Calculated properties

| formula | system | theory | remark | EA [eV] |
|---|---|---|---|---|
| MoSTe | sheet, two monolayers in the same orientation, sulfur above molybdenum | HSE06 | doubtful | 3.20 |